DFT results

r2SCAN+U shifted to the HSE06 gap gives Rb$_2$LiFeCl$_6$ (No. 225) a long-wavelength limit of the optical refractive index n$_∞$ of 1.82, an electronic contribution to the dielectric constant of 3.31, a 589 nm refractive index of 1.90, a constringence of 10, a lowest photon energy with direct absorption coefficient α$_{dir}$ ≥ 1 μm⁻¹ of 3.14 eV and a computed blueshift of the absorption onset from the bandgap of 0.22 eV.

r2SCAN+rVV10 gives CaSb2P (P4mm) a density of states at the Fermi level with spin-orbit coupling of 0.32 per eV per atom.

DFT (r2SCAN) predicts that Ti$_3$RhPd$_2$ (No. 47) has a Ti 3d projected DOS at the Fermi level (states/eV per Ti atom) of 1.23, a Rh 4d projected DOS at the Fermi level (states/eV per Rh atom) of 0.33 and a Pd 4d projected DOS at the Fermi level (states/eV per Pd atom) of 0.23.

r2SCAN+rVV10 gives BaSrIrSi (R3m) an elastic stiffness C11 of 69.2 GPa, an elastic stiffness C12 of 38.8 GPa, an elastic stiffness C13 of 8.1 GPa, an elastic stiffness C33 of 43.9 GPa, an elastic stiffness C44 of 2.2 GPa and an elastic stiffness C14 of 1.3 GPa.

DFT (r2SCAN) gives SrSn(PO$_4$)$_2$ (No. 12) a m$_h$* at 13° from [10$\bar{1}$] of 1.5 m_e, a b-axis hole mass m$_h$,b of 1.8 m_e and a m$_h$* at 9° from [101] of 16 m_e.

DFT (r2SCAN) gives La3Mg2Al (P-3m1) a plasma energy of 3.00 eV, an rms Fermi velocity ⟨v_F²⟩^(1/2) of 3.27 ×10⁵ m/s, a product of resistivity and mean free path of 19.2 ×10⁻¹⁶ Ω m², a minimum unscreened plasma frequency of 2.95 eV, a Drude plasma energy (maximum over directions) of 3.03 eV and a product of bulk resistivity and mean free path (ρ$_{0λ}$) along the optimal axis of 18.7 ×10⁻¹⁶ Ω m².

hybrid DFT (HSE06) predicts that Rb$_3$CuSi$_4$ (No. 59) has a computed E$_{gap}$ of 1.6 eV.

DFT (r2SCAN) predicts that TiV$_5$Sn$_2$ (No. 115) has an unscreened plasma energy of the conduction electrons of 1.62 eV, a lowest plasmon frequency of 17.66 eV, an α$_s$ (opaque sample) of 44 %, a daylight transmittance of a 10 nm film of 19 % and an average imaginary part of the interband relative permittivity (800–2500 nm) of 37.